crystal & system & theory & remark & result \\
\hline
gaseous SiMe(NEt2) & name: (diethylamido)(methyl)silicon & G0W0@ωB97X-D3(BJ)//ωB97X-D3(BJ) & not checked against measurements & BE of occupied level 14 (levels counted from the highest, degeneracies grouped) 21.0 eV; BE of occupied level 15 (levels counted from the highest, degeneracies grouped) 22.1 eV; BE of occupied level 16 (levels counted from the highest, degeneracies grouped) 23.2 eV; BE of occupied level 17 (levels counted from the highest, degeneracies grouped) 24.5 eV; BE of occupied level 18 (levels counted from the highest, degeneracies grouped) 27.8 eV \\
gaseous AlH3(thf) & name: trihydrido(tetrahydrofuran)aluminium & G0W0@ωB97X-D3(BJ)//ωB97X-D3(BJ) & not checked against measurements & BE of occupied level 14 (levels counted from the highest, degeneracies grouped) 24.9 eV; BE of occupied level 15 (levels counted from the highest, degeneracies grouped) 26.0 eV; BE of occupied level 16 (levels counted from the highest, degeneracies grouped) 33.6 eV \\
gaseous GaBr3(NCMe) & name: (acetonitrile)tribromogallium & G0W0@ωB97X-D3(BJ)//ωB97X-D3(BJ) & not checked against measurements & BE of occupied level 14 (levels counted from the highest, degeneracies grouped) 27.0 eV; BE of occupied level 15 (levels counted from the highest, degeneracies grouped) 27.1 eV; BE of occupied level 16 (levels counted from the highest, degeneracies grouped) 31.0 eV \\
gaseous AlH3(py) & name: trihydrido(pyridine)aluminium & G0W0@ωB97X-D3(BJ)//ωB97X-D3(BJ) & not checked against measurements & BE of occupied level 14 (levels counted from the highest, degeneracies grouped) 25.4 eV; BE of occupied level 15 (levels counted from the highest, degeneracies grouped) 26.4 eV; BE of occupied level 16 (levels counted from the highest, degeneracies grouped) 30.5 eV \\
gaseous GeMe3(NHtBu) & name: (tert-butylamino)trimethylgermane & G0W0@ωB97X-D3(BJ)//ωB97X-D3(BJ) & not checked against measurements & BE of occupied level 14 (levels counted from the highest, degeneracies grouped) 22.1 eV; BE of occupied level 15 (levels counted from the highest, degeneracies grouped) 22.7 eV; BE of occupied level 16 (levels counted from the highest, degeneracies grouped) 23.9 eV; BE of occupied level 17 (levels counted from the highest, degeneracies grouped) 27.0 eV \\